DFT results

Q: What does DFT (r2SCAN) give for Sc5GeS4 (I4/m)?
A: The volume-normalized absorption cross section of a small nanosphere in water (400–700 nm) is 19 μm²/μm³ and the volume-normalized absorption cross section of a small nanosphere in water (700–1350 nm) is 20 μm²/μm³.

Task: estimate the DFT (r2SCAN) result for Rb2AgPdF6 (Fm-3m).
Answer: volume-normalized absorption cross section of a small nanosphere in water (400–700 nm) 27 μm²/μm³ and volume-normalized absorption cross section of a small nanosphere in water (700–1350 nm) 14 μm²/μm³

Task: estimate the DFT (r2SCAN) result for ZrCu3Zn (P21/m).
Answer: volume-normalized absorption cross section of a small nanosphere in water (400–700 nm) 19 μm²/μm³ and volume-normalized absorption cross section of a small nanosphere in water (700–1350 nm) 4.4 μm²/μm³

Task: estimate the DFT (r2SCAN) result for MgRh2Al (P4/mmm).
Answer: volume-normalized absorption cross section of a small nanosphere in water (400–700 nm) 21 μm²/μm³ and volume-normalized absorption cross section of a small nanosphere in water (700–1350 nm) 7.1 μm²/μm³

Q: What does DFT (r2SCAN) give for ZnAl6 (Cmcm)?
A: The volume-normalized absorption cross section of a small nanosphere in water (400–700 nm) is 2.5 μm²/μm³ and the volume-normalized absorption cross section of a small nanosphere in water (700–1350 nm) is 0.73 μm²/μm³.

Task: estimate the DFT (r2SCAN) result for HoH2 (Fm-3m).
Answer: volume-normalized absorption cross section of a small nanosphere in water (400–700 nm) 8.0 μm²/μm³ and volume-normalized absorption cross section of a small nanosphere in water (700–1350 nm) 33 μm²/μm³

Q: What does DFT (r2SCAN) give for SrNi2Ga9 (P6/mmm)?
A: The volume-normalized absorption cross section of a small nanosphere in water (400–700 nm) is 10 μm²/μm³ and the volume-normalized absorption cross section of a small nanosphere in water (700–1350 nm) is 3.0 μm²/μm³.

Task: estimate the DFT (r2SCAN) result for Ag8Zn4Ga (C2/m).
Answer: volume-normalized absorption cross section of a small nanosphere in water (400–700 nm) 17 μm²/μm³ and volume-normalized absorption cross section of a small nanosphere in water (700–1350 nm) 1.8 μm²/μm³

Q: What does DFT (r2SCAN) give for Sr2RhIr3Ge4 (P-4m2)?
A: The volume-normalized absorption cross section of a small nanosphere in water (400–700 nm) is 22 μm²/μm³ and the volume-normalized absorption cross section of a small nanosphere in water (700–1350 nm) is 5.1 μm²/μm³.

Q: What does DFT (r2SCAN) give for SrPdPtGa2 (P4/nmm)?
A: The volume-normalized absorption cross section of a small nanosphere in water (400–700 nm) is 29 μm²/μm³ and the volume-normalized absorption cross section of a small nanosphere in water (700–1350 nm) is 5.1 μm²/μm³.

Task: estimate the DFT (r2SCAN) result for Pd2Cu5Si (Pbam).
Answer: volume-normalized absorption cross section of a small nanosphere in water (400–700 nm) 22 μm²/μm³ and volume-normalized absorption cross section of a small nanosphere in water (700–1350 nm) 3.7 μm²/μm³

Task: estimate the DFT (r2SCAN) result for Nb2Pd3 (I4/mmm).
Answer: volume-normalized absorption cross section of a small nanosphere in water (400–700 nm) 15 μm²/μm³ and volume-normalized absorption cross section of a small nanosphere in water (700–1350 nm) 3.2 μm²/μm³

Task: estimate the DFT (r2SCAN) result for Mg8PtIn2 (Immm).
Answer: volume-normalized absorption cross section of a small nanosphere in water (400–700 nm) 9.3 μm²/μm³ and volume-normalized absorption cross section of a small nanosphere in water (700–1350 nm) 4.0 μm²/μm³

Q: What does DFT (r2SCAN) give for Ti2Zn (Cmcm)?
A: The volume-normalized absorption cross section of a small nanosphere in water (400–700 nm) is 12 μm²/μm³ and the volume-normalized absorption cross section of a small nanosphere in water (700–1350 nm) is 4.3 μm²/μm³.

Q: What does DFT (r2SCAN) give for Ag2GaAl3 (P21/m)?
A: The volume-normalized absorption cross section of a small nanosphere in water (400–700 nm) is 8.4 μm²/μm³ and the volume-normalized absorption cross section of a small nanosphere in water (700–1350 nm) is 2.8 μm²/μm³.

Task: estimate the DFT (r2SCAN) result for PuS (R-3m).
Answer: volume-normalized absorption cross section of a small nanosphere in water (400–700 nm) 27 μm²/μm³ and volume-normalized absorption cross section of a small nanosphere in water (700–1350 nm) 5.1 μm²/μm³

Q: What does DFT (r2SCAN) give for MgRhCuIn (Pmmm)?
A: The volume-normalized absorption cross section of a small nanosphere in water (400–700 nm) is 21 μm²/μm³ and the volume-normalized absorption cross section of a small nanosphere in water (700–1350 nm) is 7.0 μm²/μm³.

Q: What does DFT (r2SCAN) give for Ca2Au4Ga3Sn (P-4m2)?
A: The volume-normalized absorption cross section of a small nanosphere in water (400–700 nm) is 24 μm²/μm³ and the volume-normalized absorption cross section of a small nanosphere in water (700–1350 nm) is 4.1 μm²/μm³.

Q: What does DFT (r2SCAN) give for Ag3TiS4 (I-42m)?
A: The volume-normalized absorption cross section of a small nanosphere in water (400–700 nm) is 6.5 μm²/μm³ and the volume-normalized absorption cross section of a small nanosphere in water (700–1350 nm) is 8.5 μm²/μm³.

Q: What does DFT (r2SCAN) give for Hf4PtAl (I422)?
A: The volume-normalized absorption cross section of a small nanosphere in water (400–700 nm) is 18 μm²/μm³ and the volume-normalized absorption cross section of a small nanosphere in water (700–1350 nm) is 4.2 μm²/μm³.

Q: What does DFT (r2SCAN) give for Mg3Zn2Al (Fd-3m)?
A: The volume-normalized absorption cross section of a small nanosphere in water (400–700 nm) is 6.8 μm²/μm³ and the volume-normalized absorption cross section of a small nanosphere in water (700–1350 nm) is 2.0 μm²/μm³.

Q: What does r2SCAN+rVV10 give for CaIn4SnSe8 (R3m)?
A: The volume-normalized absorption cross section of a small nanosphere in water (400–700 nm) is 4.9 μm²/μm³ and the volume-normalized absorption cross section of a small nanosphere in water (700–1350 nm) is 1.8 μm²/μm³.

Task: estimate the r2SCAN+rVV10 result for BaSc2P2 (I4/mmm).
Answer: volume-normalized absorption cross section of a small nanosphere in water (400–700 nm) 11 μm²/μm³ and volume-normalized absorption cross section of a small nanosphere in water (700–1350 nm) 9.3 μm²/μm³

Task: estimate the r2SCAN+rVV10 result for La5HgTe4 (I4/m).
Answer: volume-normalized absorption cross section of a small nanosphere in water (400–700 nm) 21 μm²/μm³ and volume-normalized absorption cross section of a small nanosphere in water (700–1350 nm) 12 μm²/μm³